Relaxed structures from a DFT study of the etch step (*Ge)(*GeH)2Ge(OH) + H2O(g) + H2O(g) → (*GeH)2Ge(OH)2 + *GeH + H2O(g) (H2O breaking the Ge-Ge back bond, with a second H2O as the proton's relay) on Ge(110), with one H on each top Ge atom

They can include metastable forms, forms that only their symmetry keeps from distorting, and reference structures, such as a clean host or a free molecule. Many lattices were held, and may come from another functional. Learned potentials proposed many of the starting structures, and made any amorphous part.

A slab (60 Ge, 28 H and 3 O atoms), relaxed in r2SCAN+rVV10 with the first 24 atoms held:
91
Lattice="11.9997 0 0 0 11.3135 0 0 0 27.5" pbc="T T F"
H 2 0.518 6
H 6 0.518 6
H 10 0.518 6
H 0 3.724 6
H 4 3.724 6
H 8 3.724 6
H 2 6.175 6
H 6 6.175 6
H 10 6.175 6
H 0 9.381 6
H 4 9.381 6
H 8 9.381 6
Ge 2 1.414 7.253
Ge 6 1.414 7.253
Ge 10 1.414 7.253
Ge 0 2.828 7.253
Ge 4 2.828 7.253
Ge 8 2.828 7.253
Ge 2 7.071 7.253
Ge 6 7.071 7.253
Ge 10 7.071 7.253
Ge 0 8.485 7.253
Ge 4 8.485 7.253
Ge 8 8.485 7.253
Ge 2.003 0.001 9.239
Ge 6 -0.001 9.237
Ge 9.999 0.001 9.238
Ge -0.001 4.244 9.235
Ge 4.002 4.244 9.237
Ge 7.997 4.245 9.236
Ge 2 5.654 9.236
Ge 5.999 5.658 9.242
Ge 10 5.655 9.237
Ge 0.001 9.902 9.237
Ge 4.001 9.899 9.235
Ge 8 9.9 9.234
Ge 2.003 1.416 11.235
Ge 5.998 1.412 11.236
Ge 9.997 1.416 11.233
Ge 0.001 2.828 11.228
Ge 4.004 2.837 11.239
Ge 7.994 2.835 11.238
Ge 2.002 7.064 11.231
Ge 6.002 7.062 11.246
Ge 10.001 7.066 11.232
Ge 0.003 8.481 11.229
Ge 4.003 8.48 11.226
Ge 8 8.481 11.225
Ge 0.002 4.236 13.226
Ge 4.011 4.252 13.24
Ge 7.992 4.259 13.233
Ge 2 5.651 13.229
Ge 10.006 5.654 13.23
Ge 0.005 9.892 13.227
Ge 3.996 9.886 13.224
Ge 8.004 9.881 13.228
Ge 2.003 11.311 13.228
Ge 6.001 11.29 13.22
Ge 10 11.299 13.218
Ge 5.999 5.695 13.283
Ge 2.001 1.416 15.213
Ge 5.996 1.42 15.187
Ge 10.011 1.417 15.191
Ge 0.007 2.809 15.205
Ge 3.99 2.814 15.216
Ge 8.01 2.806 15.198
Ge 2.001 7.076 15.203
Ge 10.003 7.079 15.204
Ge 0.003 8.462 15.204
Ge 3.98 8.487 15.22
Ge 8.025 8.489 15.227
Ge 6.004 7.137 15.277
H 3.881 9.433 16.435
H 8.13 9.435 16.44
H 1.992 0.515 16.472
H 10.02 0.516 16.459
H 3.988 3.712 16.479
H 8.028 3.699 16.475
H 11.99 3.706 16.468
H 1.993 6.168 16.459
H 6.004 6.21 16.515
H 10.017 6.17 16.458
H 0.006 9.37 16.461
O 5.992 0.331 16.635
H 6.568 0.719 17.329
H 5.991 9.984 17.457
O 6.128 9.185 18
H 8.537 0.671 18.347
H 8.164 2.151 18.26
O 7.805 1.284 18.482
H 5.409 9.206 18.639

A slab (60 Ge, 28 H and 3 O atoms), relaxed in r2SCAN+rVV10 with the first 24 atoms held:
91
Lattice="11.9997 0 0 0 11.3135 0 0 0 27.5" pbc="T T F"
H 2 0.518 6
H 6 0.518 6
H 10 0.518 6
H 0 3.724 6
H 4 3.724 6
H 8 3.724 6
H 2 6.175 6
H 6 6.175 6
H 10 6.175 6
H 0 9.381 6
H 4 9.381 6
H 8 9.381 6
Ge 2 1.414 7.253
Ge 6 1.414 7.253
Ge 10 1.414 7.253
Ge 0 2.828 7.253
Ge 4 2.828 7.253
Ge 8 2.828 7.253
Ge 2 7.071 7.253
Ge 6 7.071 7.253
Ge 10 7.071 7.253
Ge 0 8.485 7.253
Ge 4 8.485 7.253
Ge 8 8.485 7.253
Ge 2.004 0.002 9.239
Ge 9.996 0.002 9.239
Ge 0 4.244 9.238
Ge 4.001 4.241 9.24
Ge 8 4.242 9.238
Ge 2 5.656 9.239
Ge 6 5.65 9.233
Ge 10.001 5.656 9.238
Ge 0 9.908 9.232
Ge 4.005 9.9 9.234
Ge 7.995 9.9 9.234
Ge 6 0.007 9.252
Ge 2.005 1.418 11.237
Ge 9.995 1.419 11.237
Ge 0.001 2.829 11.235
Ge 4.018 2.815 11.232
Ge 7.981 2.816 11.228
Ge 1.998 7.078 11.229
Ge 6.001 7.071 11.216
Ge 10.002 7.077 11.228
Ge 0 8.495 11.226
Ge 4.002 8.488 11.229
Ge 7.998 8.489 11.231
Ge 6.001 1.375 11.289
Ge 0.001 4.237 13.241
Ge 4.004 4.261 13.208
Ge 7.993 4.262 13.202
Ge 1.995 5.672 13.234
Ge 5.998 5.679 13.231
Ge 10.007 5.667 13.23
Ge 0.003 9.918 13.219
Ge 4.098 9.939 13.19
Ge 7.902 9.928 13.199
Ge 2.043 11.282 13.207
Ge 9.956 11.271 13.2
Ge 6.002 0.17 13.427
Ge 2.015 1.378 15.2
Ge 9.985 1.382 15.181
Ge 0.001 2.773 15.209
Ge 2.005 7.115 15.209
Ge 6.006 7.091 15.22
Ge 10.005 7.106 15.201
Ge 0.003 8.495 15.194
Ge 4.012 8.495 15.16
Ge 8.002 8.488 15.173
Ge 3.804 3.039 15.315
Ge 8.175 3.026 15.304
H 6.075 0.18 15.545
Ge 5.984 2.47 16.267
H 3.341 4.084 16.368
H 8.65 4.08 16.35
H 4.028 9.405 16.431
H 8.003 9.378 16.446
H 2.041 0.506 16.483
O 6.118 0.463 16.534
H 9.965 0.502 16.468
H 11.989 3.646 16.492
H 2.005 6.235 16.483
H 5.993 6.165 16.466
H 10.018 6.224 16.476
H 11.997 9.397 16.456
H 5.346 0.077 16.983
O 5.867 2.82 17.997
H 8.776 1.242 18.11
H 6.725 2.604 18.413
H 9.146 2.654 18.549
O 8.477 1.971 18.667

A slab (60 Ge, 28 H and 3 O atoms), relaxed in r2SCAN+rVV10 with the first 24 atoms held:
91
Lattice="11.9997 0 0 0 11.3135 0 0 0 27.5" pbc="T T F"
H 2 0.518 6
H 6 0.518 6
H 10 0.518 6
H 0 3.724 6
H 4 3.724 6
H 8 3.724 6
H 2 6.175 6
H 6 6.175 6
H 10 6.175 6
H 0 9.381 6
H 4 9.381 6
H 8 9.381 6
Ge 2 1.414 7.253
Ge 6 1.414 7.253
Ge 10 1.414 7.253
Ge 0 2.828 7.253
Ge 4 2.828 7.253
Ge 8 2.828 7.253
Ge 2 7.071 7.253
Ge 6 7.071 7.253
Ge 10 7.071 7.253
Ge 0 8.485 7.253
Ge 4 8.485 7.253
Ge 8 8.485 7.253
Ge 2.004 0.002 9.239
Ge 9.996 0.002 9.238
Ge 0.001 4.243 9.236
Ge 4.001 4.24 9.242
Ge 8 4.243 9.238
Ge 2 5.655 9.239
Ge 5.999 5.65 9.233
Ge 10.003 5.655 9.237
Ge 0 9.908 9.233
Ge 4.004 9.9 9.234
Ge 7.995 9.901 9.234
Ge 5.999 0.008 9.25
Ge 2.005 1.417 11.237
Ge 9.994 1.418 11.236
Ge 0.001 2.827 11.234
Ge 4.018 2.813 11.232
Ge 7.98 2.814 11.225
Ge 1.995 7.076 11.229
Ge 5.999 7.071 11.216
Ge 10.004 7.075 11.228
Ge 0 8.498 11.228
Ge 3.999 8.485 11.227
Ge 8 8.483 11.226
Ge 6 1.37 11.288
Ge 0 4.235 13.24
Ge 4.003 4.262 13.206
Ge 7.991 4.261 13.199
Ge 1.994 5.671 13.233
Ge 5.997 5.681 13.23
Ge 10.005 5.663 13.228
Ge 0.002 9.922 13.223
Ge 4.097 9.931 13.189
Ge 7.903 9.92 13.192
Ge 2.046 11.283 13.21
Ge 9.952 11.273 13.201
Ge 6.003 0.157 13.419
Ge 2.017 1.382 15.203
Ge 9.975 1.383 15.184
Ge 11.997 2.769 15.207
Ge 2.002 7.115 15.207
Ge 6.005 7.091 15.22
Ge 10.001 7.104 15.198
Ge 4.011 8.493 15.164
Ge 8 8.488 15.171
Ge 11.998 8.493 15.193
Ge 8.168 3.032 15.304
Ge 3.798 3.054 15.319
H 6.057 0.24 15.498
Ge 5.977 2.499 16.285
H 8.647 4.088 16.345
H 3.328 4.102 16.364
H 4.024 9.407 16.432
H 8 9.386 16.439
H 2.046 0.51 16.487
O 6.089 0.499 16.506
H 9.954 0.505 16.472
H 11.985 3.645 16.489
H 1.996 6.235 16.482
H 5.997 6.163 16.465
H 10.016 6.223 16.473
H 11.992 9.392 16.457
H 5.301 0.114 16.927
O 5.873 2.843 18.015
H 8.74 1.223 18.115
H 6.733 2.623 18.425
H 9.174 2.607 18.588
O 8.468 1.958 18.679

A slab (60 Ge, 28 H and 3 O atoms), relaxed in r2SCAN+rVV10 with the first 24 atoms held:
91
Lattice="11.9997 0 0 0 11.3135 0 0 0 27.5" pbc="T T F"
H 2 0.518 6
H 6 0.518 6
H 10 0.518 6
H 0 3.724 6
H 4 3.724 6
H 8 3.724 6
H 2 6.175 6
H 6 6.175 6
H 10 6.175 6
H 0 9.381 6
H 4 9.381 6
H 8 9.381 6
Ge 2 1.414 7.253
Ge 6 1.414 7.253
Ge 10 1.414 7.253
Ge 0 2.828 7.253
Ge 4 2.828 7.253
Ge 8 2.828 7.253
Ge 2 7.071 7.253
Ge 6 7.071 7.253
Ge 10 7.071 7.253
Ge 0 8.485 7.253
Ge 4 8.485 7.253
Ge 8 8.485 7.253
Ge 2.001 0 9.239
Ge 10.001 0 9.238
Ge -0.001 4.243 9.236
Ge 3.998 4.247 9.242
Ge 8.002 4.247 9.242
Ge 1.996 5.658 9.239
Ge 6 5.656 9.239
Ge 10.003 5.66 9.241
Ge 0.001 9.9 9.239
Ge 3.997 9.895 9.237
Ge 8.005 9.895 9.239
Ge 6.001 11.301 9.213
Ge 2.002 1.415 11.236
Ge 6.001 1.407 11.184
Ge 9.998 1.416 11.234
Ge 0 2.833 11.236
Ge 4.005 2.826 11.237
Ge 7.995 2.827 11.238
Ge 1.994 7.064 11.24
Ge 6.002 7.063 11.237
Ge 10.004 7.063 11.244
Ge 0 8.493 11.241
Ge 3.998 8.476 11.232
Ge 8.004 8.48 11.238
Ge 6 11.275 13.129
Ge 2.016 0.005 13.235
Ge 9.986 0.003 13.231
Ge 0.001 4.231 13.247
Ge 4.016 4.234 13.244
Ge 2.006 5.648 13.239
Ge 9.994 5.643 13.241
Ge 6.005 5.662 13.244
Ge 0.001 9.917 13.238
Ge 3.999 9.886 13.228
Ge 8.001 9.887 13.239
Ge 7.987 4.222 13.255
H 5.987 0.932 14.318
Ge 2.024 1.414 15.226
Ge 9.98 1.408 15.222
Ge 0 2.78 15.217
Ge 1.998 7.09 15.212
Ge 6.006 7.081 15.23
Ge 10.002 7.088 15.211
Ge 0 8.477 15.202
Ge 4.007 8.468 15.214
Ge 8.001 8.476 15.228
Ge 3.865 3.01 15.358
Ge 8.121 2.984 15.37
Ge 5.984 2.316 16.378
H 3.384 4.085 16.366
H 8.604 4.067 16.371
H 2.018 0.501 16.478
H 10.017 0.474 16.461
H 0.001 3.683 16.476
H 1.979 6.21 16.484
H 6 6.163 16.478
H 10.027 6.209 16.485
H 0 9.374 16.466
H 3.997 9.386 16.465
H 8.008 9.388 16.478
O 6.132 0.533 16.748
H 5.324 0.2 17.158
O 5.853 3.1 17.975
H 7.501 0.721 18.057
H 6.604 2.803 18.517
H 8.916 1.03 18.594
O 7.996 1.301 18.664

A slab (60 Ge, 28 H and 3 O atoms), relaxed in r2SCAN+rVV10 with the first 24 atoms held:
91
Lattice="11.9997 0 0 0 11.3135 0 0 0 27.5" pbc="T T F"
H 2 0.518 6
H 6 0.518 6
H 10 0.518 6
H 0 3.724 6
H 4 3.724 6
H 8 3.724 6
H 2 6.175 6
H 6 6.175 6
H 10 6.175 6
H 0 9.381 6
H 4 9.381 6
H 8 9.381 6
Ge 2 1.414 7.253
Ge 6 1.414 7.253
Ge 10 1.414 7.253
Ge 0 2.828 7.253
Ge 4 2.828 7.253
Ge 8 2.828 7.253
Ge 2 7.071 7.253
Ge 6 7.071 7.253
Ge 10 7.071 7.253
Ge 0 8.485 7.253
Ge 4 8.485 7.253
Ge 8 8.485 7.253
Ge 2 0.002 9.239
Ge 10 0.002 9.24
Ge 0 4.244 9.238
Ge 3.998 4.246 9.242
Ge 8.002 4.245 9.242
Ge 1.997 5.659 9.24
Ge 6 5.655 9.238
Ge 10.002 5.66 9.24
Ge 0 9.901 9.238
Ge 3.996 9.896 9.237
Ge 8.006 9.895 9.238
Ge 6.001 11.3 9.214
Ge 2.001 1.416 11.236
Ge 6.001 1.406 11.185
Ge 9.998 1.416 11.237
Ge 0 2.833 11.239
Ge 4.006 2.825 11.238
Ge 7.995 2.826 11.24
Ge 1.994 7.064 11.242
Ge 6.002 7.062 11.236
Ge 10.006 7.063 11.244
Ge 0 8.494 11.24
Ge 3.998 8.475 11.231
Ge 8.004 8.478 11.235
Ge 6.001 11.273 13.129
Ge 2.015 0.002 13.232
Ge 9.986 0.001 13.233
Ge 4.017 4.233 13.246
Ge 2.006 5.647 13.242
Ge 9.996 5.644 13.243
Ge 6.006 5.663 13.244
Ge 0.001 9.914 13.24
Ge 4 9.886 13.227
Ge 8.002 9.885 13.236
Ge 0.002 4.229 13.252
Ge 7.988 4.224 13.254
H 5.992 0.928 14.32
Ge 2.024 1.409 15.224
Ge 9.979 1.407 15.225
Ge 0 2.776 15.22
Ge 1.999 7.09 15.215
Ge 6.006 7.082 15.23
Ge 10.002 7.087 15.215
Ge 0 8.477 15.206
Ge 4.007 8.469 15.213
Ge 8.001 8.475 15.226
Ge 3.867 3.003 15.357
Ge 8.125 2.986 15.367
Ge 5.991 2.319 16.377
H 3.381 4.075 16.366
H 8.609 4.067 16.37
H 2.02 0.495 16.476
H 10.007 0.482 16.47
H 0.002 3.675 16.482
H 1.983 6.209 16.486
H 5.999 6.163 16.477
H 10.022 6.207 16.488
H 0.002 9.375 16.469
H 3.999 9.388 16.464
H 8.008 9.389 16.476
O 6.153 0.541 16.759
H 5.337 0.196 17.145
O 5.865 3.121 17.966
H 7.526 0.751 18.083
H 6.619 2.83 18.506
H 8.931 1.109 18.618
O 8.004 1.355 18.679

A slab (60 Ge, 28 H and 3 O atoms), relaxed in r2SCAN+rVV10 with the first 24 atoms held:
91
Lattice="11.9997 0 0 0 11.3135 0 0 0 27.5" pbc="T T F"
H 2 0.518 6
H 6 0.518 6
H 10 0.518 6
H 0 3.724 6
H 4 3.724 6
H 8 3.724 6
H 2 6.175 6
H 6 6.175 6
H 10 6.175 6
H 0 9.381 6
H 4 9.381 6
H 8 9.381 6
Ge 2 1.414 7.253
Ge 6 1.414 7.253
Ge 10 1.414 7.253
Ge 0 2.828 7.253
Ge 4 2.828 7.253
Ge 8 2.828 7.253
Ge 2 7.071 7.253
Ge 6 7.071 7.253
Ge 10 7.071 7.253
Ge 0 8.485 7.253
Ge 4 8.485 7.253
Ge 8 8.485 7.253
Ge 1.999 0.004 9.239
Ge 10.001 0.001 9.239
Ge 0 4.242 9.237
Ge 3.996 4.244 9.243
Ge 8.002 4.246 9.241
Ge 1.997 5.658 9.24
Ge 5.998 5.653 9.236
Ge 10.003 5.658 9.24
Ge 0.002 9.901 9.237
Ge 3.993 9.897 9.238
Ge 8.004 9.898 9.235
Ge 5.999 11.302 9.219
Ge 2 1.413 11.238
Ge 5.998 1.415 11.193
Ge 10.001 1.413 11.237
Ge 0.001 2.833 11.239
Ge 3.999 2.828 11.244
Ge 8 2.827 11.237
Ge 1.993 7.059 11.244
Ge 5.996 7.062 11.231
Ge 10.011 7.067 11.239
Ge 0.003 8.497 11.241
Ge 3.993 8.474 11.229
Ge 8.003 8.471 11.223
Ge 5.994 11.248 13.119
Ge 2.012 0.009 13.238
Ge 9.987 0.002 13.235
Ge 7.991 4.244 13.237
Ge 2.005 5.645 13.247
Ge 5.997 5.663 13.237
Ge 10.004 5.654 13.239
Ge 0.003 9.915 13.24
Ge 3.984 9.871 13.233
Ge 8.008 9.875 13.22
Ge 0.001 4.227 13.252
Ge 4.015 4.225 13.257
H 5.998 0.883 14.342
Ge 2.014 1.386 15.248
Ge 9.979 1.412 15.225
Ge 0.006 2.774 15.218
Ge 1.997 7.088 15.22
Ge 5.992 7.079 15.222
Ge 10.013 7.094 15.216
Ge 0.008 8.486 15.211
Ge 3.998 8.474 15.233
Ge 7.996 8.459 15.208
Ge 8.132 3.004 15.342
Ge 3.861 2.976 15.363
H 6.518 11.305 16.292
Ge 6.002 2.302 16.365
H 3.408 4.056 16.381
H 8.613 4.074 16.362
H 7.988 9.395 16.448
H 2.011 0.474 16.489
H 9.974 0.5 16.477
H 11.99 3.68 16.475
H 1.973 6.201 16.487
H 6.007 6.156 16.466
H 10.022 6.208 16.484
H 0.006 9.384 16.473
H 3.998 9.392 16.475
O 6.133 0.588 16.944
H 4.616 0.1 17.908
O 5.847 3.103 17.959
O 3.755 11.279 18.342
H 6.534 2.795 18.564
H 3.771 0.57 19.09

A slab (60 Ge, 28 H and 3 O atoms), relaxed in r2SCAN+rVV10 with the first 24 atoms held:
91
Lattice="11.9997 0 0 0 11.3135 0 0 0 27.5" pbc="T T F"
H 2 0.518 6
H 6 0.518 6
H 10 0.518 6
H 0 3.724 6
H 4 3.724 6
H 8 3.724 6
H 2 6.175 6
H 6 6.175 6
H 10 6.175 6
H 0 9.381 6
H 4 9.381 6
H 8 9.381 6
Ge 2 1.414 7.253
Ge 6 1.414 7.253
Ge 10 1.414 7.253
Ge 0 2.828 7.253
Ge 4 2.828 7.253
Ge 8 2.828 7.253
Ge 2 7.071 7.253
Ge 6 7.071 7.253
Ge 10 7.071 7.253
Ge 0 8.485 7.253
Ge 4 8.485 7.253
Ge 8 8.485 7.253
Ge 2.001 0.001 9.237
Ge 9.999 0 9.237
Ge 3.998 4.243 9.24
Ge 7.997 4.244 9.235
Ge 11.998 4.243 9.236
Ge 1.997 5.656 9.238
Ge 5.997 5.657 9.239
Ge 9.998 5.656 9.237
Ge 0.001 9.902 9.236
Ge 3.999 9.9 9.236
Ge 8 9.899 9.238
Ge 6 11.311 9.233
Ge 2.001 1.413 11.233
Ge 5.999 1.41 11.227
Ge 9.998 1.409 11.236
Ge 4.002 2.831 11.241
Ge 7.999 2.829 11.231
Ge 11.998 2.826 11.23
Ge 1.999 7.067 11.234
Ge 5.997 7.067 11.238
Ge 10 7.07 11.23
Ge -0.001 8.488 11.232
Ge 3.998 8.485 11.233
Ge 7.999 8.485 11.236
Ge 9.996 0 13.237
Ge 4.002 4.235 13.248
Ge 7.999 4.247 13.225
Ge 11.998 4.241 13.225
Ge 2 5.653 13.232
Ge 5.997 5.664 13.245
Ge 10.001 5.658 13.225
Ge 3.995 9.889 13.24
Ge 8.002 9.889 13.242
Ge 11.995 9.893 13.237
Ge 1.997 11.308 13.227
Ge 5.999 11.295 13.212
Ge 1.986 1.432 15.197
Ge 6.018 1.423 15.169
Ge 9.996 1.428 15.216
Ge 3.999 2.802 15.237
Ge 8.008 2.83 15.211
Ge 11.99 2.821 15.208
Ge 1.997 7.075 15.212
Ge 6 7.09 15.228
Ge 9.994 7.075 15.21
Ge 3.992 8.468 15.224
Ge 8.003 8.475 15.23
Ge 11.995 8.458 15.211
H 1.937 0.505 16.446
H 10.001 0.527 16.476
H 0.002 3.723 16.467
H 3.994 3.699 16.499
H 7.994 3.729 16.47
H 1.992 6.166 16.466
H 5.997 6.176 16.478
H 10.007 6.161 16.461
H 3.965 9.369 16.481
H 8.026 9.377 16.484
H 11.998 9.364 16.47
O 6.086 0.266 16.564
H 6.389 0.769 17.353
H 4.54 0.002 17.633
H 3.133 0.368 18.139
O 4.031 0.204 18.444
O 6.159 1.869 18.776
H 5.289 1.441 18.918
H 6.633 1.784 19.607

A slab (60 Ge, 28 H and 3 O atoms), relaxed in r2SCAN+rVV10 with the first 24 atoms held:
91
Lattice="11.9997 0 0 0 11.3135 0 0 0 27.5" pbc="T T F"
H 2 0.518 6
H 6 0.518 6
H 10 0.518 6
H 0 3.724 6
H 4 3.724 6
H 8 3.724 6
H 2 6.175 6
H 6 6.175 6
H 10 6.175 6
H 0 9.381 6
H 4 9.381 6
H 8 9.381 6
Ge 2 1.414 7.253
Ge 6 1.414 7.253
Ge 10 1.414 7.253
Ge 0 2.828 7.253
Ge 4 2.828 7.253
Ge 8 2.828 7.253
Ge 2 7.071 7.253
Ge 6 7.071 7.253
Ge 10 7.071 7.253
Ge 0 8.485 7.253
Ge 4 8.485 7.253
Ge 8 8.485 7.253
Ge 2.002 0 9.239
Ge 6 0 9.235
Ge 10 0 9.236
Ge 3.999 4.245 9.236
Ge 7.998 4.243 9.239
Ge 11.998 4.243 9.237
Ge 1.998 5.657 9.237
Ge 5.999 5.657 9.238
Ge 9.998 5.656 9.238
Ge 0.001 9.902 9.235
Ge 4.001 9.9 9.238
Ge 8.001 9.901 9.235
Ge 2.002 1.413 11.235
Ge 5.999 1.413 11.229
Ge 9.998 1.412 11.231
Ge 0 2.828 11.232
Ge 4.001 2.831 11.232
Ge 7.999 2.831 11.239
Ge 2.004 7.067 11.233
Ge 6.001 7.063 11.239
Ge 10 7.067 11.236
Ge 0.003 8.484 11.23
Ge 4.003 8.486 11.236
Ge 8 8.485 11.231
Ge 2.009 0.001 13.235
Ge 6 0.005 13.226
Ge 10.003 0.002 13.228
Ge 0.004 4.241 13.231
Ge 4.001 4.228 13.243
Ge 6 5.646 13.238
Ge 9.999 5.65 13.234
Ge 2.004 5.654 13.231
Ge 0.005 9.902 13.224
Ge 4.006 9.896 13.238
Ge 7.998 9.906 13.223
Ge 8 4.226 13.255
Ge 2.009 1.421 15.219
Ge 6.02 1.408 15.223
Ge 10.024 1.424 15.209
Ge 0.017 2.815 15.209
Ge 4.011 2.801 15.231
Ge 2.009 7.08 15.212
Ge 5.982 7.079 15.214
Ge 9.993 7.082 15.212
Ge 0.003 8.459 15.195
Ge 3.995 8.485 15.228
Ge 7.983 8.46 15.188
Ge 8.023 2.803 15.25
H 10.066 0.492 16.442
H 7.958 9.372 16.446
H 1.984 0.509 16.472
H 0.008 3.719 16.467
H 3.989 3.721 16.478
H 8.036 3.721 16.496
H 1.99 6.176 16.471
H 6.003 6.179 16.476
H 9.999 6.185 16.478
H 0.01 9.371 16.459
H 3.989 9.383 16.485
O 5.968 0.253 16.591
H 6.689 0.436 17.233
H 9.276 9.36 17.791
H 10.631 10.006 18.044
O 8.033 0.792 18.342
H 8.697 0.074 18.405
O 9.751 9.911 18.43
H 7.73 0.935 19.243

A slab (60 Ge, 28 H and 3 O atoms), relaxed in r2SCAN+rVV10 with the first 24 atoms held:
91
Lattice="11.9997 0 0 0 11.3135 0 0 0 27.5" pbc="T T F"
H 2 0.518 6
H 6 0.518 6
H 10 0.518 6
H 0 3.724 6
H 4 3.724 6
H 8 3.724 6
H 2 6.175 6
H 6 6.175 6
H 10 6.175 6
H 0 9.381 6
H 4 9.381 6
H 8 9.381 6
Ge 2 1.414 7.253
Ge 6 1.414 7.253
Ge 10 1.414 7.253
Ge 0 2.828 7.253
Ge 4 2.828 7.253
Ge 8 2.828 7.253
Ge 2 7.071 7.253
Ge 6 7.071 7.253
Ge 10 7.071 7.253
Ge 0 8.485 7.253
Ge 4 8.485 7.253
Ge 8 8.485 7.253
Ge 9.998 0 9.238
Ge 3.997 4.245 9.235
Ge 7.995 4.242 9.238
Ge 11.996 4.246 9.235
Ge 1.997 5.658 9.239
Ge 5.997 5.657 9.239
Ge 9.995 5.657 9.238
Ge 3.999 9.898 9.239
Ge 7.999 9.9 9.237
Ge 11.997 9.901 9.236
Ge 1.999 11.312 9.236
Ge 5.999 11.31 9.234
Ge 2 1.409 11.231
Ge 6.001 1.407 11.229
Ge 9.998 1.409 11.237
Ge -0.001 2.826 11.228
Ge 4.001 2.825 11.225
Ge 7.998 2.828 11.234
Ge 2 7.072 11.233
Ge 6 7.068 11.238
Ge 9.997 7.068 11.233
Ge 4.001 8.488 11.24
Ge 7.999 8.488 11.236
Ge 11.997 8.486 11.232
Ge 5.999 0 13.229
Ge 4.002 4.243 13.218
Ge 7.997 4.235 13.239
Ge 11.998 4.247 13.22
Ge 2.001 5.657 13.229
Ge 6.002 5.662 13.242
Ge 9.994 5.657 13.231
Ge 4.004 9.892 13.247
Ge 7.994 9.894 13.24
Ge 11.998 9.891 13.237
Ge 2.002 11.305 13.224
Ge 9.996 11.307 13.235
Ge 1.991 1.416 15.203
Ge 5.994 1.417 15.217
Ge 9.992 1.418 15.217
Ge 3.989 2.809 15.197
Ge 7.999 2.813 15.228
Ge 11.991 2.804 15.187
Ge 2.007 7.079 15.211
Ge 6 7.092 15.223
Ge 9.99 7.081 15.212
Ge 3.999 8.478 15.238
Ge 7.999 8.481 15.229
Ge 11.998 8.456 15.213
H 3.986 3.744 16.441
H 1.973 0.507 16.456
H 10.028 0.522 16.481
H 0 3.706 16.457
H 8.022 3.726 16.482
H 1.996 6.159 16.463
H 6.007 6.176 16.474
H 9.999 6.169 16.465
H 0.006 9.362 16.47
H 3.976 9.379 16.494
H 8.008 9.386 16.481
O 6.016 0.293 16.608
H 5.285 0.488 17.233
H 2.393 3.594 17.925
H 1.248 2.626 18.195
O 3.993 0.769 18.434
H 3.339 1.497 18.44
O 2.133 2.862 18.497
H 4.353 0.749 19.325

A slab (60 Ge, 28 H and 3 O atoms), relaxed in r2SCAN+rVV10 with the first 24 atoms held:
91
Lattice="11.9997 0 0 0 11.3135 0 0 0 27.5" pbc="T T F"
H 2 0.518 6
H 6 0.518 6
H 10 0.518 6
H 0 3.724 6
H 4 3.724 6
H 8 3.724 6
H 2 6.175 6
H 6 6.175 6
H 10 6.175 6
H 0 9.381 6
H 4 9.381 6
H 8 9.381 6
Ge 2 1.414 7.253
Ge 6 1.414 7.253
Ge 10 1.414 7.253
Ge 0 2.828 7.253
Ge 4 2.828 7.253
Ge 8 2.828 7.253
Ge 2 7.071 7.253
Ge 6 7.071 7.253
Ge 10 7.071 7.253
Ge 0 8.485 7.253
Ge 4 8.485 7.253
Ge 8 8.485 7.253
Ge 2.002 0.001 9.236
Ge 10.002 -0.001 9.238
Ge 3.999 4.245 9.236
Ge 7.999 4.246 9.236
Ge 11.998 4.244 9.237
Ge 1.999 5.658 9.237
Ge 5.998 5.657 9.238
Ge 10 5.657 9.238
Ge 0.003 9.9 9.236
Ge 4 9.899 9.238
Ge 8.003 9.898 9.236
Ge 6.002 11.309 9.232
Ge 1.999 1.412 11.23
Ge 6 1.416 11.221
Ge 10.002 1.412 11.232
Ge 0.001 2.831 11.234
Ge 3.998 2.829 11.232
Ge 8.002 2.831 11.231
Ge 2 7.063 11.237
Ge 5.996 7.065 11.238
Ge 10.006 7.066 11.237
Ge 0.003 8.487 11.233
Ge 3.997 8.486 11.238
Ge 8.001 8.479 11.23
Ge 1.998 0.024 13.238
Ge 10.006 0.004 13.232
Ge 4 4.223 13.244
Ge 8.004 4.244 13.23
Ge 1.999 5.643 13.234
Ge 5.996 5.65 13.237
Ge 10.011 5.653 13.237
Ge 0.009 9.902 13.23
Ge 3.988 9.904 13.235
Ge 8.005 9.904 13.219
Ge 5.996 11.305 13.209
Ge 0.003 4.22 13.25
Ge 10.008 1.423 15.217
Ge 5.994 1.457 15.161
Ge 0.006 2.81 15.25
Ge 3.974 2.811 15.246
Ge 8.017 2.82 15.214
Ge 2.002 7.072 15.21
Ge 5.996 7.09 15.211
Ge 10.008 7.087 15.216
Ge 0.01 8.473 15.209
Ge 3.992 8.473 15.214
Ge 8.002 8.469 15.193
Ge 1.989 1.409 15.253
H 1.988 0.414 16.429
H 9.982 0.504 16.465
H 4.03 3.735 16.482
H 8.005 3.722 16.474
H 11.975 3.736 16.484
H 1.998 6.169 16.469
H 6.022 6.194 16.475
H 9.999 6.188 16.479
H 0.019 9.373 16.47
H 3.986 9.365 16.48
H 8.003 9.384 16.456
O 5.918 0.387 16.648
H 6.669 11.095 16.699
H 4.691 0.44 17.932
O 1.981 2.387 18.197
H 2.722 1.775 18.389
O 3.979 0.508 18.602
H 3.544 10.963 18.588
H 2.081 3.105 18.829
